Calculated properties

## CH3C(O)CHC(CH2)O* → CH2C(O)CHC(CH2)O* + H* on Rh(100)
rev-vdW-DF2 results
remark: this method missed its lab check
transition-state energy relative to the adsorbed reactant: 0.26 eV

## α-cristobalite SiO2(101) at a hydroxyl coverage of 4.9 nm⁻² (one OH per silanol Si), reaction O-H* + La(iPrCp)3 → O-La(iPrCp)2* + iPrCpH (first ligand exchange), in-plane supercell area of 1.63 nm²
rev-vdW-DF2//r2SCAN+rVV10 results
remark: not checked against measurements
energy of adsorption of the unreacted species (exothermic taken as negative): -1.58 eV
reaction energy from separated reactants to separated products: -0.35 eV
E_rxn at the preferred site among those considered (non-interacting reactants to non-interacting products): -1.02 eV
ΔE (separated reactants → adsorbed products, before desorption): -1.51 eV
E_des of the gas-phase product: 1.16 eV

## rutile tin(IV) oxide, point defect S_O, 1 × 10²⁰ neutral defects per cubic centimeter
r2SCAN + T-matrix and Boltzmann transport results
remark: this method missed its lab check
average inverse relaxation time for phonon-defect scattering at 1.5 THz (mass term only): 0.014 ns⁻¹
average inverse relaxation time for phonon-defect scattering at 2 THz (mass term only): 0.043 ns⁻¹
average inverse relaxation time for phonon-defect scattering at 3 THz (mass term only): 0.23 ns⁻¹
average inverse relaxation time for phonon-defect scattering at 4 THz (mass term only): 2.1 ns⁻¹
average inverse relaxation time for phonon-defect scattering at 6 THz (mass term only): 24 ns⁻¹
average inverse relaxation time for phonon-defect scattering at 8 THz (mass term only): 10 ns⁻¹

## surface reaction Cu(hfac)(cod)* -> Cu(cyclo[CH2CH2CHCHCH2CHCHCH])(hfac)* + H* over the Al-terminated (001) surface of θ-phase CuAl2 precovered with 1.6 CH3CH(CH2)CH3 per nm², 1.83 nm² cell, cod: 1,5-cyclooctadiene, hfac: hexafluoroacetylacetonate
rev-vdW-DF2 results
remark: this method missed its lab check on clean surfaces' barriers; the layer has a lower arrangement that the search missed; the clean surface's value is doubtful; it binds differently on the clean surface
transition-state destabilization relative to the clean surface, both energies referenced to the gas (positive = less stable): -0.11 eV

## m-ZrO2(-111) fluorinated to 18.0 F per nm², reaction Zr(CH3COO)3* + F* → Zr vacancy + ZrF(CH3COO)3(g) at a top Zr atom (originally bonded to 6 F; already out on the surface, 6.4 Å from its lattice site), 1.33 nm² cell of a rebuilt version of the surface
RPBE//r2SCAN+rVV10 results
remark: not checked against measurements; includes a rearrangement of the surface; the surface has many rebuilt forms, and lower ones may exist; the surface is metastable, as it has a lower form
E_des(etch product): 0.55 eV

## ferroelectric orthorhombic hafnium dioxide, C_O–Ta_Hf complex, charge 0, spin 1/2, on the O site with 3 Hf at a mean 2.10 Å, about C1 symmetry, nucleus: O with 3 Hf at 2.04 to 2.14 Å, 2.73 Å from the atom with the most spin
hybrid DFT (HSE06) results
remark: this charge is never the stable one; the electron may be partly the host's own
local p-channel spin population (PAW-sphere projection): 0.028 electrons

## reaction MoH2Cp2* → MoHCp2* + H* on Mo(110)
harmonic transition-state theory on r2SCAN+rVV10//rev-vdW-DF2 results
remark: the same calculation in rev-vdW-DF2 missed its lab check on barriers; an adsorbate's ring lies on the surface, and has nearly left its metal; it probably has a faster way to split
200 °C forward rate constant, log10(k/s⁻¹): 11.9
300 °C forward rate constant, log10(k/s⁻¹): 12.1
400 °C forward rate constant, log10(k/s⁻¹): 12.3
log10 of the site-normalized backward rate constant in s⁻¹ at unit coverages, 300 °C: 9.9

## Zn at a (11-21)[1-100] STGB in hcp Ru, substitutional solute on the Ru site, 1.19 atoms nm⁻²
PBEsol + Landauer transport results
remark: the same calculation in r2SCAN missed its lab check on pure metals' clean boundaries; may not be converged
increase in resistance-area product over the clean boundary: 0.088 fΩ m²
RA product: 0.486 fΩ m²
mean electron reflection probability: 43.1 %
area-normalized Landauer conductance: 0.8876 ×10¹⁵ S/m²

## hydroxylated α-Al2O3(0001) surface with 15.3 bridging OH groups per nm², band of the torsion of CH3 bonded to Al (one mode per cell) at the reacting site after the step O-SiMe3* + Al2Me6 → O-Al2Me5* + SiMe4 (earlier: SiMe3(NMe2) binds at O-H and loses NMe2 as HNMe2), in-plane cell area of 1.4 nm²
r2SCAN+rVV10 results
remark: not checked against measurements; the product may have lower forms; less sure, as it couples to atoms that were held
per-cell infrared absorption intensity for light polarized normal to the surface: 6.7 km/mol

## the aqueous equilibrium [Pb(SO4)(H2O)3] + H2O ⇌ [Pb(SO4)(OH)(H2O)3]⁻ + H⁺, ligand, in any protonation state: sulfate
PBE0-D3(BJ)/SMD//B3LYP-D4 with 12 explicit outer waters results
remark: the same calculation in ωB97M-V/SMD missed its lab check; the method's mean absolute error on like measurements is 2.2 log units
ionisation constant pKa at 25 °C: 7.5

## GaN(0001) carrying 3 Cl per 4 outermost Ga, one impact of a neutral 15 eV Ar atom, incident normal to the surface, aimed at a point 0.1 Å from the highest Ga atom, on a line 1.78 Å from Cl 1.8 Å above the top and 1.85 Å from Cl 1.8 Å above the top, slab at 0 K, depths below the host's highest atom, with negative values above it
r2SCAN molecular dynamics results
remark: one trajectory, not a mean
depth z of the projectile 1.3 fs into the simulation: -5.04 Å
depth z of the projectile 8.9 fs into the simulation: -4.39 Å
depth z of the projectile 16.6 fs into the simulation: -3.74 Å
depth z of the projectile 24.8 fs into the simulation: -3.10 Å
depth z of the projectile 30.4 fs into the simulation: -2.72 Å
depth z of the projectile 34.6 fs into the simulation: -2.48 Å

## gaseous MoF4, name: molybdenum tetrafluoride
G0W0@ωB97X-D3(BJ)//ωB97X-D3(BJ) results
remark: not checked against measurements
binding energy of occupied level 7 counted down from the HOMO, degenerate levels counted once: 17.2 eV
binding energy of occupied level 8 counted down from the HOMO, degenerate levels counted once: 17.2 eV
binding energy of occupied level 9 counted down from the HOMO, degenerate levels counted once: 36.5 eV
binding energy of occupied level 10 counted down from the HOMO, degenerate levels counted once: 37.6 eV

## amorphous Ga2O3, O atom (bonded to 3 Ga; 3.27 Å from the defect) at an O vacancy holding one H (charge +1; as H on metal; the missing O was bonded to 3 Ga; nearest metals Ga at 1.8 Å, Ga at 2.1 Å, Ga at 2.4 Å, Ga at 3.2 Å and Ga at 3.5 Å)
DFT (r2SCAN) results
remark: such values missed their lab check; a learned potential made the glass
C_Q (e²qQ/h) of ¹⁷O: 6.40 MHz
asymmetry parameter η of the electric field gradient tensor: 0.41

## a-GaZnO (Ga:Zn = 5:1), O atom (neighbours Ga at 1.82 Å (which has 4 O), Ga at 1.83 Å (4 O), Zn at 2.02 Å (5 O)), undefected host, quenched structure no. 3, broadening width 1 eV, energies corrected to reproduce the experimental peak in ZnO
r2SCAN with half a core hole results
remark: such values missed their lab check; a learned potential made the glass
O K-edge onset energy (σ = 0.25 Mb): 532.93 eV
centroid energy of the O K-edge absorption spectrum between 528 and 548 eV: 538.95 eV
O K-edge XAS peak position (1st of 2 peaks): 535.8 eV
E_peak (O K-edge XAS, 2nd of 2 peaks): 538.2 eV

## amorphous In-Ga-Zn oxide (In:Ga:Zn = 2:1:3), Zn atom (bonded to 5 O; 3.04 Å from the defect) at interstitial H (charge -1; as H on metal; nearest metals Zn at 1.7 Å, Zn at 1.7 Å, Zn at 2.6 Å, Zn at 2.7 Å and Zn at 3.0 Å)
DFT (r2SCAN) results
remark: not checked against measurements; a learned potential made the glass; usually not the lowest form at this charge; includes a lasting rearrangement of the glass; without the cell's charged background, about 0.2 eV higher per unit of positive charge; with the core hole its sign may differ
initial-state ΔBE(Zn 1s) vs. the Zn mean in the defect-free film: 0.04 eV
initial-state Zn 1s core-level binding energy shift relative to the same atom in the defect-free structure: -0.08 eV

## gaseous WCl5(OSiMe3), name: pentachloro(trimethylsiloxo)tungsten
PBE0-D3(BJ)//ωB97X-D3(BJ) results
remark: not checked against measurements
ionization energy without geometry relaxation: 10.10 eV
electron affinity (vertical): 3.38 eV
EA_ad: 3.64 eV
vertical detachment energy (VDE) of the anion: 3.86 eV

## C (carbon) [Fd-3m], Be_C–Mg_C complex, charge -1, spin 1/2, about Cs symmetry, nucleus: Mg with 1 Be at 1.91 Å and 8 C at 1.94 to 2.57 Å, part of the defect, 2.01 Å from the atom with the most spin
r2SCAN on HSE06 geometries results
C_Q(²⁵Mg): 16.8 MHz
integrated spin magnetization in the atom's Voronoi volume: 0.047 electrons

## H-terminated Si(100)-(2×1) (one H per dimer atom), one impact of a neutral 25 eV Xe atom, incident along the surface normal, on a trajectory passing 1.92 Å from the Si atom 1.2 Å below the top and 0.14 Å from the Si atom 2.5 Å below the top, substrate at 0 K
r2SCAN molecular dynamics results
remark: not checked against measurements; not converged with the k-mesh; one trajectory, not a mean
relaxed retained-Xe depth below the host's top atom, negative above it: 2.7 Å
distance from the Xe that stays to the nearest Si atom (after relaxing): 2.65 Å
number of slab bonds broken and not re-formed between the remaining atoms after relaxation: 5
number of new slab bonds among the atoms that stay, after relaxing: 6

## amorphous mixed oxide of indium, gallium and zinc in the atomic proportions 4:2:3, O atom (neighbours Ga at 1.80 Å (which has 4 O), Zn at 2.02 Å (5 O), In at 2.05 Å (5 O)), undefected host, quenched structure no. 5, broadening width 1 eV, energies corrected to reproduce the experimental peak in ZnO
LAK with a full core hole on r2SCAN geometries results
remark: not checked against measurements; a learned potential made the glass
O K-edge XANES peak height (absolute cross section, peak 1 of 4): 0.65 Mb
cross section at the 2nd of 4 maxima in the O K-edge NEXAFS: 0.66 Mb
photoabsorption cross-section σ at the 3rd of 4 O K-edge peaks: 0.83 Mb
cross section at the 4th of 4 maxima in the O K-edge XANES: 0.70 Mb

## amorphous mixed oxide of indium, gallium and zinc in the atomic proportions 1:4:1, O atom (bonded to 1 In and 2 Ga at 1.84 to 2.14 Å), defect-free, melt-quenched sample 4
DFT (r2SCAN) results
remark: such values missed their lab check; a learned potential made the glass
C_Q (e²qQ/h) of ¹⁷O: 3.25 MHz
asymmetry parameter η of the electric field gradient tensor: 0.61

## hydroxylated wurtzite ZnO(0001), with 5.6 bridging OH per nm², Cl atom (bonded to Hf) of intact adsorbed HfCl4, coverage 0.92 per nm²
PBEsol ΔSCF on r2SCAN+rVV10 geometries results
remark: its lab check passed, but had no case like this; the slab has an unscreened polarization field; the slab's own field lowers the top's lines by roughly 0.2 eV against the substrate's; a bond of the surface opens
Cl 2p3/2 core-level binding energy (CLBE, from the surface's pre-adsorption vacuum level, aligned to one measured peak): 202.56 eV

## CH3CHCHN(CH3)CH3 adsorbed on the (10-11) facet of Ni2Al3 with Al as the terminating layer
rev-vdW-DF2 results
remark: this method missed its lab check on binding energies
ΔG_ads (harmonic approximation, 200 °C, 10 Pa): -0.70 eV
ΔG_ads (harmonic approximation, 300 °C, 10 Pa): -0.39 eV
ΔG_ads (harmonic approximation, 400 °C, 10 Pa): -0.08 eV

## interstitial Au in organosilicate glass (SiCOH) with a methyl-to-Si ratio of 1, charge +2, Fermi level at the gap centre, ⟨lowest-energy site⟩ averaged over the simulation cells
DD-PBE0 on r2SCAN geometries results
remark: not checked against measurements; the glass is a bond-switching model
dissolution energy with respect to a free Au atom: 3.43 eV

## gaseous HfI2, name: hafnium diiodide
binary-encounter-Bethe (BEB) theory on G0W0 levels//ωB97X-D3(BJ) results
remark: not checked against measurements; spin-contaminated
maximum total EI cross section: 16.8 Å²
electron energy at the peak of the ionisation cross section: 52 eV

## amorphous In-Zn oxide (In:Zn = 1:1), In atom (bonded to 4 O; to 5 O without the defect; 2.54 Å from the defect) at an O vacancy (charge +2; the missing O was bonded to 1 In and 2 Zn; nearest metals Zn at 2.1 Å, Zn at 2.1 Å, In at 2.5 Å, In at 3.4 Å and Zn at 3.5 Å)
LAK on r2SCAN geometries results
remark: such values missed their lab check, which had only other elements; a learned potential made the glass
¹¹⁵In quadrupolar coupling constant C_Q: 247 MHz

## HfO2/GaN(0001) interface with a nearby nitrogen vacancy, 1.5 Å into the GaN from interface 1, the Ga face, (0001), of GaN against HfO2, at a site bonded to 4 Ga, Fermi level at the VBM of GaN, against N2 molecules
DFT (r2SCAN) results
remark: one site in one model; not checked against measurements
formation energy for a defect charge of 0: 3.98 eV
formation energy for a defect charge of -1: 6.04 eV

## cubic cadmium(II) telluride, point defect Ni_Cd
r2SCAN+rVV10 with HSE06 band edges results
remark: this method missed its lab check on levels
zero-phonon line (ZPL) for hole capture at q = -1: 1.16 eV
Franck-Condon shift d_FC for capture of a hole by a center of charge -1: 0.15 eV
mean phonon energy of the q → q + 1 hole-capture transition with q = -1: 12 meV
lower bound on the HR factor for hole capture at charge -1: 12.6
classical barrier ΔE_b for non-radiative hole capture in the -1 charge state: 1.65 eV
emission linewidth at 300 K for hole capture by the -1 charge state: 0.21 eV

## reaction Hf(cyclo[CCHCHCHCH])Cl* → HfCl* + cyclo[CCHCHCHCH]* on Hf/N-terminated HfN(100)
harmonic transition-state theory on optB88-vdW//rev-vdW-DF2 results
remark: the same calculation in rev-vdW-DF2 missed its lab check on barriers; the saddle is mainly another motion than the bond's breaking
200 °C forward rate constant, log10(k/s⁻¹): -9.3
300 °C forward rate constant, log10(k/s⁻¹): -5.3
400 °C forward rate constant, log10(k/s⁻¹): -2.6
log10 of the site-normalized backward rate constant in s⁻¹ at unit coverages, 300 °C: 9.1

## amorphous Ga-Zn oxide (Ga:Zn = 1:1), Ga atom (neighbours O at 1.82, 1.82, 1.85 and 1.88 Å; nearest metal Zn at 2.88 Å; 4.63 Å from the defect) at an O vacancy holding one H (charge 0; as H on metal; the missing O was bonded to 1 Ga and 2 Zn; nearest metals Ga at 1.7 Å, Zn at 2.0 Å, Zn at 2.1 Å, Ga at 2.9 Å and Zn at 3.3 Å)
HSE06 on r2SCAN geometries results
remark: not checked against measurements; a learned potential made the glass; it may ionize in a larger cell; this method's Ga and In couplings were 30 to 70% too small in two measured radicals; the isotropic part lacks core polarization; this form is never the stable one in HSE06
⁶⁹Ga isotropic hyperfine coupling constant: 101 MHz
smallest-magnitude ⁶⁹Ga A-tensor principal value: 98.0 MHz
intermediate-magnitude principal value of the ⁶⁹Ga hyperfine tensor: 98.0 MHz
principal ⁶⁹Ga HFCC (largest in magnitude): 108 MHz

## a-InGaO (In:Ga = 1:5), O atom (bonded to 3 Ga; 3.26 Å from the defect) at an O vacancy with two H 4.2 and 7.2 Å away (charge +2; as one H on metal and a hydroxyl; the missing O was bonded to 3 Ga; the metals nearest to the vacant site are Ga at 1.9 Å, Ga at 2.2 Å, Ga at 2.3 Å, Ga at 3.0 Å and Ga at 3.0 Å)
DFT (r2SCAN) results
remark: not checked against measurements; a learned potential made the glass; without the cell's charged background, about 0.2 eV higher per unit of positive charge; with the core hole its sign may differ
initial-state ΔBE(O 1s) vs. the O mean in the defect-free film: -0.24 eV
initial-state O 1s core-level binding energy shift relative to the same atom in the defect-free structure: -0.22 eV

## a-InZnO (In:Zn = 2:1), O atom (neighbours Zn at 2.04 Å (which has 4 O), In at 2.07 Å (5 O), In at 2.11 Å (5 O), Zn at 2.15 Å (4 O); 3.03 Å from the defect) at interstitial H (charge -1; as H on metal; nearest metals Zn at 1.6 Å, Zn at 2.4 Å, In at 2.7 Å, In at 3.3 Å and In at 3.4 Å)
DFT (r2SCAN) results
remark: such values missed their lab check; a learned potential made the glass; usually not the lowest form at this charge
C_Q (e²qQ/h) of ¹⁷O: 3.02 MHz
asymmetry parameter η of the electric field gradient tensor: 0.73

## protolytic cleavage of a ligand from IrF6 by CH3C(O)OH yielding Ir(CH3C(O)O)F5 and HF in the gas phase
PBE0-D3(BJ)//ωB97X-D3(BJ) results
remark: the same calculation in ωB97M-V missed its lab check on transition metals' reaction enthalpies; strong spin-orbit coupling is left out
molar reaction enthalpy Δ_rH at T = 298 K: 23.3 kJ/mol